HSE06-D3(BJ)//r²SCAN+rVV10 gives the etch step *Zr + *OH + HF(g) → *Zr-F + H2O(g) (HF turning OH into H2O) on hydroxylated monoclinic ZrO2(-111), with 2.3 terminal OH, 2.3 bridging OH and 2.3 H2O per nm² (1.33 nm² cell) (remark: not checked against measurements; a better way to the gas may need less) a desorption energy of the gas-phase product of 1.10 eV. rev-vdW-DF2//r²SCAN+rVV10 gives the ligand transfer F* + BCl3 → Cl* + BFCl2, which hands Cl to a top Zr atom (originally bonded to 6 F; already with 2 Cl in place of as many F) on (100) face of β-ZrF4 (surface unit cell of 1.54 nm²) (remark: not checked against measurements; includes a rearrangement after desorption; other bonds change too) a product desorption energy of -0.73 eV. HSE06-D3(BJ)//r²SCAN+rVV10 gives the etch step *TiF + *O + HF(g) + HF(g) → *TiF-F + *O-H + HF(g) (HF splitting its H-F bond over TiF and O, with a second HF as the proton's relay) on fluorinated (110) facet of rutile-phase TiO2 bearing 5.2 terminally bonded and 5.2 bridge-bonded fluorine atoms per nm² (surface unit cell of 1.15 nm²) (remark: not checked against measurements; a better way to the gas may need less; sensitive to the slab's thickness; the surface is metastable, as it has a lower form) a product desorption energy of 0.31 eV. ωB97M-V//r²SCAN+rVV10 gives the etch step (*Si)2(*SiH)SiF + HF(g) + HF(g) → (*Si)2SiF2 + *SiH2 + HF(g) (HF breaking the Si-Si dimer bond, with a second HF as the proton's relay) on Si(100)-(2×1), with one H on each dimer atom (1.18 nm² cell) (remark: not checked against measurements; a better way to the gas may need less; other bonds change too; the product probably lies well above its usual form) a product desorption energy of 0.29 eV. RPBE//r²SCAN+rVV10 gives the etch step *RuCl2 + *Cl → RuCl3(g) (the Ru is an adatom, and takes Cl from the terrace) on Ru(0001) with 6.0 Cl per nm² on its terrace (1.01 nm² cell) (remark: not checked against measurements; the open-shell product is less sure; the product is barely a minimum) a product desorption energy of 2.04 eV. HSE06-D3(BJ)//r²SCAN+rVV10 predicts that the reaction O-H* + WF6 → O-WF5* + HF (first ligand exchange) on hydroxylated monoclinic HfO2(001), with 7.6 bridging OH per nm² (1.06 nm² surface cell) (remark: not checked against measurements; includes a rearrangement after desorption; other bonds change too) has a desorption energy of the gas-phase product of -1.04 eV. RPBE//r²SCAN+rVV10 gives the reaction NH3(g) + CH3* → NH2* + CH4(g) (exchange with a surface group; the molecule's H atom bonds to the surface group's C atom, and the rest of the molecule stays on the surface) at a surface Ga atom on In-substituted GaN(0001) (one In at the closest equivalent top-layer position with no bond to the reaction site, surface otherwise H-covered) (fractional H surface coverage 0.75, Ga-H at a neighbouring site, slab supercell with 1.05 nm² surface area per side) (remark: not checked against measurements; includes a rearrangement after desorption) a desorption energy of the gaseous product of -0.62 eV. ωB97M-V//r²SCAN+rVV10 with a CCSD(T) cluster correction gives the etch step (*O)Si(CH3)3 + H2O(g) → (*O)Si(CH3)2(OH) + CH4(g) (H2O replacing CH3) on α-cristobalite SiO2(101) surface with 2.4 trimethylsiloxy groups/nm² and 2.4 OH/nm² (surface unit cell of 1.63 nm²) (remark: not checked against measurements; includes a rearrangement after desorption) a product desorption energy of -0.03 eV. r²SCAN+rVV10 predicts that the ligand transfer F* + Hacac → acac* + HF, which hands acac to a top Al atom (originally bonded to 4 F and 2 O) on amorphous AlOF (surface unit cell of 1.39 nm²) (remark: not checked against measurements; includes a rearrangement after desorption; one site of one small amorphous model; other bonds change too; the product has a lower form; the starting site has a lower form) has a product desorption energy of -0.33 eV. rev-vdW-DF2//r²SCAN+rVV10 gives the etch step *MoOCl2 + *Cl → MoOCl3(g) (the Mo is an adatom, and takes Cl from the terrace) on Mo(110) with 3.6 Cl per nm² on its terrace (1.12 nm² cell) (remark: not checked against measurements; the open-shell product is less sure; the product is barely a minimum) a product desorption energy of 4.90 eV. rev-vdW-DF2//r²SCAN+rVV10 predicts that the etch step (*Si)2GeF2 + HF(g) + H2O(g) → (*Si)GeF3 + *SiH + H2O(g) (HF breaking the Ge-Si back bond, with H2O as the proton's relay; once the site has reacted with 1 HF) on Si0.5Ge0.5(100) (2×1) reconstruction with one H on each atom of the dimers (bonded neighbors of one Ge in the initial state: F (1.74 Å), F (1.76 Å), Si (2.39 Å), Si (2.39 Å), lateral cell area 1.22 nm²) (remark: not checked against measurements; a better way to the gas may need less; one random arrangement of the alloy) has a product desorption energy of 0.37 eV. ωB97M-V//r²SCAN+rVV10 with a CCSD(T) cluster correction gives the etch step (*N)SiF3 + CHF3(g) → *N(CHF2) + SiF4(g) (CHF3 breaking the last Si-N back bond; once the site has reacted with 2 HF) on F/NH-terminated β-Si3N4(0001) (6.0 F/nm², 6.0 NH/nm²) (surface unit cell of 1.50 nm²) (remark: not checked against measurements; a better way to the gas may need less) a product desorption energy of 0.33 eV.